{"compound": "hexagonal La2O3", "system": "Zr-F pair (Zr_La–F_O), ground-state structure at each charge state q", "method": "DFT-HSE06", "remark": "not checked against measurements", "(1+/0) defect level above the top of the valence band [eV]": 4.68, "linear pressure coefficient of ε(+1/0) − E_VBM [meV/GPa]": 10, "pressure coefficient of the (+1/0) transition level relative to the conduction band, as depth below the CBM [meV/GPa]": -5}
{"compound": "the reaction RuF5* → RuF4* + F* on Ru/Si-terminated CsCl-type RuSi(110) precovered with 14.4 Si per nm²", "system": "0.97 nm² cell", "method": "harmonic transition-state theory on r²SCAN+rVV10//rev-vdW-DF2", "remark": "the same calculation in rev-vdW-DF2 missed its lab check on clean surfaces' barriers; an adsorbed state may be short-lived; it may split as it lands; no saddle was found on the path; may be too fast, as any rise to the separated fragments isn't counted; further bonds break past the saddle", "log10(kf/s⁻¹) at 200 °C": 13.0, "log10(kf/s⁻¹) at 300 °C": 13.1, "log10(kf/s⁻¹) at 400 °C": 13.1}
{"compound": "Al(acac)(CH3)2/Cu(111) adsorption complex", "system": "acac: acetylacetonate", "method": "detailed balance with unit sticking on rev-vdW-DF2", "remark": "this method missed its lab check on binding energies", "lg(k_des/s⁻¹) at T = 200 °C": 9.9, "lg(k_des/s⁻¹) at T = 300 °C": 11.1, "lg(k_des/s⁻¹) at T = 400 °C": 11.9}
{"compound": "MoC", "space_group": "P-6m2", "system": "Si dopant on a Mo site (Si_Mo), Δμi ≤ 0 and vacancy E_f ≥ 0 as the only bounds on the rich limits, no limits from other compounds", "method": "DFT-r2SCAN", "remark": "not checked against measurements", "heat of solution of bulk silicon at the Mo-rich limit [eV]": 4.13, "heat of solution of bulk silicon at the C-rich limit [eV]": 3.70}
{"compound": "wurtzite AlN", "space_group": "P63mc", "system": "C on N's site next to O on N's site, charge +1, spin 1/2, about C1 symmetry, nucleus: Al with 3 N at 1.88 to 1.90 Å and 1 C at 1.95 Å, 1.95 Å from the atom with the most spin", "method": "DD-PBE0 on HSE06 geometries", "remark": "the isotropic part lacks core polarization", "²⁷Al isotropic hyperfine coupling constant [MHz]": -23.4, "b(²⁷Al) = (A∥ − A_iso)/2 [MHz]": 1.66}
{"compound": "thermal ALD process for CoSi2 with Co2(CO)8 as the first precursor and SiH3Cl as the second reactant on Co- and Si-co-terminated CoSi2(110)", "system": "doses: 10 Pa for 2 s then 100 Pa for 10 s, with 5 s purges", "method": "a mean-field microkinetic model on optB88-vdW//rev-vdW-DF2 (worse than guessing on published processes)", "remark": "this model missed its lab check; growth from the precursor alone may be false; the model has no sink for the precursor's carbon, so any that stays limits growth; some by-products' volatility is assumed; saturation is unsure, as dense layers rebuild the surface; self-limited growth, off the film's composition, with solid C favoured", "net growth per cycle (GPC) of Co at 100 °C [atoms/nm²]": 1.4, "net growth per cycle (GPC) of Si at 100 °C [atoms/nm²]": 1.4}
{"compound": "amorphous InGaZnO4 with a low mass density of 4.75 g cm⁻³", "system": "O atom (bonded to 1 In and 2 Zn; to 2 In and 2 Zn without the defect; 3.98 Å from the defect) at interstitial H (charge -1; as a hydroxyl; nearest metals Zn at 2.6 Å, Zn at 2.7 Å, In at 3.0 Å, Ga at 3.5 Å and In at 3.8 Å)", "method": "DFT-r2SCAN", "remark": "not checked against measurements; a learned potential made the glass; the structure isn't a minimum in HSE06; metals trap two of the electrons, and in HSE06 such forms are almost never as stable as charge +1; includes a lasting rearrangement of the glass; without the cell's charged background, about 0.2 eV higher per unit of positive charge; with the core hole its sign may differ", "O 1s BE shift (initial state only) vs. mean O BE of the defect-free film [eV]": -0.35, "ΔEB(O 1s, initial state) with respect to the same site in the defect-free cell [eV]": -0.20}
{"compound": "Ru(0001) (clean surface)", "system": "ordered monolayer of the sulfonic acid C6H6O3S (R-SO3H → RSO3* + ½ H2, R = phenyl), 3.97 × 10¹⁴ molecules/cm², 2 per cell", "method": "r²SCAN+rVV10 on rev-vdW-DF2 geometries", "remark": "not checked against measurements", "monolayer formation energy per molecule from the uncoated substrate and the vapor (negative values favorable) [eV]": -2.45, "bare-surface work function Φ0 [eV]": 5.17}